First-principles data

We ran LDA on Fe8Co2GaSn in I4/mmm, No. 139 and found that its magnetic moment is 1.72 μB/atom.

When CrN in P-6m2 (on the lattice of MoN) is calculated with LDA, the magnetic moment is 0.00 μB/atom.

We ran optB88-vdW on SrMnGe in P4/nmm, No. 129 and found that its magnetic moment is 0.70 μB/atom.

When CoAuAg2 in R3m, No. 160 is calculated with HSEsol, the magnetic moment is 0.49 μB/atom.

We ran PBEsol+SOC on Pt3Ni2Au in P4/mmm, No. 123 (at 2.5 GPa) and found that its magnetic moment is 0.30 μB/atom.

When L12 MnZn3 is calculated with LDA (remark: not the ground state), the magnetic moment is 0.42 μB/atom.

When Co2Ni3Ag in P4/mmm (+0.75% biaxial strain in the (001) plane) is calculated with HSE06, the magnetic moment is 1.12 μB/atom.

When CoWF6 in R-3, No. 148 is calculated with MS-B86bl, the magnetic moment is 0.12 μB/atom.

When FeAlH6 in R-3, No. 148 is calculated with HSE06, the magnetic moment is 0.12 μB/atom.

When CdMn2SnO6 in R3, No. 146 is calculated with mBEEF, the magnetic moment is 0.80 μB/atom.

When AgNi2AlO4 in I-42m, No. 121 (+2.4% (110) biaxial strain, out-of-plane dimension fixed) is calculated with r2SCAN+rVV10, the magnetic moment is 0.50 μB/atom.

When MnFe2Co3 in P4/mmm, No. 123 (-1.2% isotropic strain within the (110) plane) is calculated with BLYP, the magnetic moment is 2.27 μB/atom.

We ran HSE06 on Mn3Pb in P63/mmc, No. 194 and found that its magnetic moment is 3.23 μB/atom.

In the lab, unstrained Lu2V2O7 (pyrochlore, Fd-3m) shows a saturation moment per atom of 0.169 μB (4.2 K). When pyrochlore Lu2V2O7 in Fd-3m (+2.4% uniaxial strain along [110], other dimensions held) is calculated with r2SCAN, the magnetic moment is 0.18 μB/atom.

When CoPdNi4 in Cmmm, No. 65 (+2.25% (001) biaxial strain, out-of-plane dimension fixed) is calculated with HISS (remark: doubtful: it relaxed to a cell whose proportions differ from the given one's by over 8%), the magnetic moment is 1.02 μB/atom.

When Ca2NiPd in Fm-3m, No. 225 (in the unit cell of Ca2PtPd) is calculated with r2SCAN (remark: doubtful), the magnetic moment is 0.00 μB/atom.

When ordered WVS0.5Se3.5 in P3m1, No. 156 (in the unit cell of W2Mo2SSe7) is calculated with TASK, the magnetic moment is 0.17 μB/atom.

When NaLa2FeO6 in R-3, No. 148 is calculated with PBEsol+SOC, the magnetic moment is 0.30 μB/atom.

We ran LDA on FeRu3Al4 in P4/mmm (on the lattice of FeNi3Al4) and found that its magnetic moment is 0.05 μB/atom.

When ordered VSe1.5Te0.5 in P-6m2, No. 187 (in the unit cell of Mo2Se3Te) is calculated with rVV10, the magnetic moment is 0.32 μB/atom.

We ran r2SCAN+SOC on Ag2CoAl3 in P4/mmm and found that its magnetic moment is 0.13 μB/atom.

When La2Co4SbAs3 in Amm2 is calculated with r2SCAN+rVV10, the magnetic moment is 0.39 μB/atom.

We ran LDA on Fe3Ni3Zn2C2 in Fmmm, No. 69 and found that its magnetic moment is 0.29 μB/atom.

When antiperovskite Co3PdN is calculated with M06-SX, the magnetic moment is 1.21 μB/atom.

When CrAgTe4 in P2/m is calculated with PBEsol+SOC (remark: not the ground state), the magnetic moment is 0.46 μB/atom.

We ran HSE06 on Ti2V3S4Se6 in P3m1 (on the lattice of Ti2Sn3S4Se6) and found that its magnetic moment is 0.20 μB/atom.

When CrMn2Ga in Fm-3m, No. 225 is calculated with r2SCAN-L (remark: doubtful), the magnetic moment is 0.96 μB/atom.

When KScMnCl6 in P312, No. 149 is calculated with r2SCAN, the magnetic moment is 0.56 μB/atom.

When BaMnSi in P4/nmm is calculated with r2SCAN+D3(BJ), the magnetic moment is 1.22 μB/atom.

When chromium monogermanide in P213, No. 198 is calculated with LDA, the magnetic moment is 0.35 μB/atom.

We ran LDA on CaNi4O8 in R-3m, No. 166 (+1.5% isotropic strain within the (0001) plane) and found that its magnetic moment is 0.14 μB/atom.

Experimentally, CoPd (Fm-3m) has a saturation moment per atom of 1.16 μB (extrapolated to 0 K and infinite field, magnetic induction). When CoPd in P4/mmm is calculated with optB88-vdW, the magnetic moment is 1.10 μB/atom.